DFT results

At the r²SCAN level, FeIrGa (P-62m) shows a bulk elastic modulus of 191 GPa. At the HSE level, MgIn8 (I4/mmm) shows a bulk elastic modulus of 40 GPa. At the MACE-MPA-0 (machine-learned potential) level, Hf2NiZnN (#129) shows a bulk elastic modulus of 159 GPa. At the SevenNet-l3i5+D3(BJ) (machine-learned potential) level, Sb2Se5 (C2/m) shows a bulk elastic modulus of 15 GPa. According to GGA-PBEsol, Sc4S5Se (#12) has a bulk elastic modulus of 53 GPa. According to r²SCAN, Sc2Cu3 (#139) has a bulk elastic modulus of 104 GPa. At the PET-OMat-S (machine-learned potential) level, SrAu2Sn2 (#11) shows a bulk elastic modulus of 58 GPa. At the PET-OMat-S (machine-learned potential) level, V3Ga2 (P4/mbm) shows a bulk elastic modulus of 153 GPa. At the GGA-PBEsol level, Ti3NbC2N2 (#160) shows a bulk elastic modulus of 292 GPa. At the GGA-PBEsol level, Mg2MnCoNi4N2 (I4/mmm) (remark: not the ground state; doubtful: two programs disagree under PBEsol) shows a bulk elastic modulus of 176 GPa. At the GGA-PBEsol level, MgSc2Se4 (#111) shows a bulk elastic modulus of 27 GPa. According to GGA-PBEsol, Y3InO (#194) has a bulk elastic modulus of 75 GPa. According to PET-OMat-S (machine-learned potential), Nb4C5 (#87) has a bulk elastic modulus of 234 GPa. At the r²SCAN level, SrPdZn (Pnma) shows a bulk elastic modulus of 58 GPa. At the PET-OMat-S (machine-learned potential) level, Rh2Cu3Ni3Pd4 (I4/mmm) shows a bulk elastic modulus of 170 GPa. At the PET-OMat-S (machine-learned potential) level, Zn2SnSiAs4 (#1) shows a bulk elastic modulus of 55 GPa. At the r²SCAN level, Hf4Ir3RhAs4 (P-43m) shows a bulk elastic modulus of 174 GPa. At the SevenNet-0 (machine-learned potential) level, BaCuTeO6 (#149) shows a bulk elastic modulus of 77 GPa. According to GGA-PBEsol, Ir2RhCo3 (P3m1) has a bulk elastic modulus of 285 GPa. According to PET-OMat-S (machine-learned potential), Ag2SnSTe2 (#36) has a bulk elastic modulus of 39 GPa. According to PET-OMat-S (machine-learned potential), Co5Pd (P-3m1) has a bulk elastic modulus of 178 GPa. According to MACE-MPA-0 (machine-learned potential), Cs2Rh2Se3S (Cm) has a bulk elastic modulus of 50 GPa. According to EAM (force field), TaCoNiAl (F-43m) has a bulk elastic modulus of 132 GPa. According to GGA-PBEsol, AgCdInSe3 (#8) has a bulk elastic modulus of 53 GPa.